Task: estimate the r²SCAN result for ScPd on AlN(10-10).
Answer: interface energy 0.91 J m⁻²

Q: What does r2SCAN+rVV10 with HSE06 band edges give for LaH₂(110) deposited on CaSc₂O₄(001) (remark: this method failed a lab check: a barrier's change between two metals on one substrate)?
A: The n-type Schottky barrier is 0.57 eV and the p-type Schottky barrier is 4.62 eV.

Q: What does r2SCAN with HSE06 band edges give for Ti₃Rh₅ in contact with Ge(110) (remark: this method failed its lab check)?
A: The n-type Schottky barrier is 0.54 eV and the p-type Schottky barrier is 0.11 eV.

Q: What does r2SCAN with HSE06 band edges give for Ca₃Au in contact with Ga₂AsP(001) (remark: this method failed its lab check)?
A: The n-type Schottky barrier is 0.91 eV and the p-type Schottky barrier is 0.90 eV.

Task: estimate the r2SCAN+rVV10 with HSE06 band edges result for Hf₅Te₄(100) deposited on cubic LaAlO₃(110) (remark: this method failed a lab check: a barrier's change between two metals on one substrate).
Answer: n-type Schottky barrier 0.02 eV and p-type Schottky barrier 4.84 eV

Q: What does r2SCAN+rVV10 give for Ga₂AsP(001) [zincblende (100)]/ZnP₂(001)?
A: The work of separation is 0.63 J m⁻², the smallest cross-interface atomic separation is 2.28 Å and the interface dipole barrier is 0.14 eV.

Q: What does r2SCAN with HSE06 band edges give for Hf₂Pd in contact with AlN(101̄0) (remark: this method failed its lab check)?
A: The n-type Schottky barrier is 2.66 eV and the p-type Schottky barrier is 2.95 eV.

Task: estimate the r²SCAN result for Li in contact with InAs(110).
Answer: interface energy -3.14 J m⁻²

Q: What does r2SCAN+rVV10 give for CrCl₃(0001)/CaMg₂Sb₂(0001)?
A: The work of separation is 0.38 J m⁻², the smallest cross-interface atomic separation is 2.52 Å and the interface dipole barrier is 1.46 eV.

Q: What does r2SCAN+rVV10 give for WSTe on GaSe?
A: The areal binding energy is 14.94 meV Å⁻², the d_interlayer is 3.686 Å and the interfacial dipole step ΔV is -0.069 eV.

Task: estimate the r2SCAN with HSE06 band edges result for a largely disordered TiZn/ZrO₂ stack (remark: a learned potential made the glass; doubtful).
Answer: p-type Schottky barrier 4.17 eV

Q: What does r2SCAN+rVV10 give for LaH₂(111)/TlInS₂(0001) (remark: this method failed a lab check: work of separation)?
A: The work of separation is 0.52 J m⁻².

Q: What does r2SCAN+rVV10 give for TiSi₂(010) (Fddd)/Zn₂PN₃(100)?
A: The smallest cross-interface atomic separation is 1.82 Å and the interface dipole barrier is 0.89 eV.

Task: estimate the r²SCAN result for ZrAl₃ in contact with ZnSe(001).
Answer: interface energy 0.57 J m⁻²

Task: estimate the r²SCAN result for a Tl₃Zr/Al₂O₃ stack (remark: a learned potential made the glass; this method failed a lab check: effective work function on HfO₂).
Answer: eWF 3.751 eV

Q: What does r2SCAN+rVV10 with HSE06 band edges give for the M′-fergusonite-type YTaO₄(010)/Ir(001) interface?
A: The n-type Schottky barrier is 1.57 eV.

Task: estimate the r²SCAN result for Pb3Cu on amorphous Al2O3 (remark: a learned potential made the glass; this method failed a lab check: effective work function on HfO₂).
Answer: eWF 4.073 eV

Q: What does r2SCAN+rVV10 give for P-3m1 CaZn2As2(0001) on P-421m BaS3(100)?
A: The work of separation is 0.64 J m⁻², the smallest cross-interface atomic separation is 2.35 Å and the interface dipole barrier is 0.33 eV.

Task: estimate the r2SCAN+rVV10 result for the C40-type TaSi₂(101̄1)/TiN(001) interface.
Answer: work of separation 1.63 J m⁻², adhesion energy Wad (capped at twice the metal's surface energy) 1.63 J m⁻², θc 95 deg and vertical distance across the interface 1.88 Å

Q: What does r2SCAN+rVV10 give for rhombohedral Ga₂O₃(0001)/TiAl(101) (remark: an idealized interface; this method failed its lab check)?
A: The ion-relaxed inverse interfacial capacitance Ci⁻¹ is -0.8 m²/F and the interface contribution to EOT (relaxed ions) is -0.3 Å.

Task: estimate the r2SCAN+rVV10 with HSE06 band edges result for Ni₃S₂(011̄2) deposited on RbLaO₂(101̄4) (remark: this method failed a lab check: a barrier's change between two metals on one substrate).
Answer: n-type Schottky barrier 1.98 eV and p-type Schottky barrier 2.77 eV

Task: estimate the r2SCAN+rVV10 with HSE06 band edges result for Ir(111) deposited on Si₂CN₄(100) (remark: this method failed a lab check: a barrier's change between two metals on one substrate).
Answer: n-type Schottky barrier 3.51 eV and p-type Schottky barrier 2.25 eV

Q: What does r2SCAN+rVV10 give for Mo₃B₂(201)/TiNiSn(110) (remark: this method failed a lab check: work of separation)?
A: The work of separation is 3.99 J m⁻².

Q: What does r2SCAN+rVV10 give for cubic CdS(110)/KMgF₃(100)?
A: The work of separation is 0.43 J m⁻², the smallest cross-interface atomic separation is 2.41 Å and the interface dipole barrier is 0.69 eV.